Calculated properties

According to r²SCAN, Y<sub>4</sub>GeAs<sub>2</sub>S [P2/m, no. 10] has an elastic constant (C46) of 15.6 GPa.
According to r²SCAN, Y<sub>3</sub>GaSi [Cmmm, no. 65] has an elastic constant (C11) of 146 GPa, an elastic constant (C12) of 35.5 GPa, an elastic constant (C13) of 42.6 GPa, an elastic constant (C22) of 143 GPa, an elastic constant (C23) of 48.6 GPa and an elastic constant (C33) of 108 GPa.
At the r²SCAN level, Nb<sub>2</sub>PtAl [P4/mmm, no. 123] (remark: elastically unstable) shows an elastic constant (C11) of 194 GPa, an elastic constant (C12) of 215 GPa, an elastic constant (C13) of 157 GPa, an elastic constant (C33) of 292 GPa, an elastic constant (C44) of 95.2 GPa and an elastic constant (C66) of 89.6 GPa.
According to r²SCAN+U, Ba2MnTaO6 [C2/c] has an elastic constant (C44) of 74.9 GPa, an elastic constant (C55) of 74.5 GPa, an elastic constant (C66) of 91.7 GPa, an elastic constant (C15) of 10.4 GPa, an elastic constant (C25) of -21.4 GPa and an elastic constant (C35) of -9.9 GPa.
According to r²SCAN, Co<sub>2</sub>Rh [C2/m, no. 12] has an elastic constant (C46) of -6.4 GPa.
According to r²SCAN+U+rVV10, CoWTeO6 [P21212] has an elastic constant (C11) of 188 GPa, an elastic constant (C12) of 86.0 GPa, an elastic constant (C13) of 36.2 GPa, an elastic constant (C22) of 171 GPa, an elastic constant (C23) of 19.0 GPa and an elastic constant (C33) of 98.2 GPa.
According to r²SCAN, Sr<sub>3</sub>RhSn<sub>3</sub> [C2/m, no. 12] has an elastic constant (C44) of 28.3 GPa, an elastic constant (C55) of 25.3 GPa, an elastic constant (C66) of 15.5 GPa, an elastic constant (C15) of 0.0 GPa, an elastic constant (C25) of 5.0 GPa and an elastic constant (C35) of -2.5 GPa.
At the r²SCAN+rVV10 level, tricesium monoxide (Cs<sub>3</sub>O) [P6<sub>3</sub>/mcm, no. 193] (remark: elastically unstable) shows an elastic constant (C11) of 3.2 GPa, an elastic constant (C12) of 1.7 GPa, an elastic constant (C13) of 0.5 GPa, an elastic constant (C33) of 19.1 GPa and an elastic constant (C44) of -0.5 GPa.
At the r²SCAN level, LaAsO [P2<sub>1</sub>/m, no. 11] shows an elastic constant (C11) of 127 GPa, an elastic constant (C12) of 51.7 GPa, an elastic constant (C13) of 59.6 GPa, an elastic constant (C22) of 116 GPa, an elastic constant (C23) of 33.5 GPa and an elastic constant (C33) of 68.4 GPa.
At the r²SCAN level, Ag<sub>4</sub>SF<sub>4</sub> [C2/m, no. 12] shows an elastic constant (C44) of 5.6 GPa, an elastic constant (C55) of 17.2 GPa, an elastic constant (C66) of 7.2 GPa, an elastic constant (C15) of 0.6 GPa, an elastic constant (C25) of -8.6 GPa and an elastic constant (C35) of 23.6 GPa.
At the r²SCAN level, BaSi<sub>6</sub> [Cmcm, no. 63] shows an elastic constant (C11) of 124 GPa, an elastic constant (C12) of 86.8 GPa, an elastic constant (C13) of 37.7 GPa, an elastic constant (C22) of 137 GPa, an elastic constant (C23) of 29.8 GPa and an elastic constant (C33) of 144 GPa.
According to r²SCAN, Ba<sub>2</sub>RhPtSn<sub>4</sub> [Amm2, no. 38] has an elastic constant (C44) of 14.0 GPa, an elastic constant (C55) of 21.1 GPa and an elastic constant (C66) of 50.8 GPa.
According to r²SCAN+rVV10, C12H18Cu4I4N4 [P-1] has an elastic constant (C11) of 36.4 GPa, an elastic constant (C12) of 11.5 GPa, an elastic constant (C13) of 13.7 GPa, an elastic constant (C22) of 34.1 GPa, an elastic constant (C23) of 19.8 GPa and an elastic constant (C33) of 26.6 GPa.
According to r²SCAN+rVV10, MnSnSe3 [P21/m] has an elastic constant (C44) of 6.7 GPa, an elastic constant (C55) of 11.0 GPa, an elastic constant (C66) of 33.3 GPa, an elastic constant (C15) of 3.1 GPa, an elastic constant (C25) of -3.4 GPa and an elastic constant (C35) of 0.6 GPa.
At the r²SCAN level, Ca<sub>2</sub>Ir<sub>3</sub>PdGa<sub>4</sub> [P-4m2, no. 115] shows an elastic constant (C11) of 164 GPa, an elastic constant (C12) of 85.7 GPa, an elastic constant (C13) of 117 GPa, an elastic constant (C33) of 180 GPa, an elastic constant (C44) of 34.0 GPa and an elastic constant (C66) of 38.3 GPa.
According to r²SCAN, BaMg2Zn2 [C2/m] has an elastic constant (C11) of 34.9 GPa, an elastic constant (C12) of 23.0 GPa, an elastic constant (C13) of 15.6 GPa, an elastic constant (C22) of 39.8 GPa, an elastic constant (C23) of 22.2 GPa and an elastic constant (C33) of 66.6 GPa.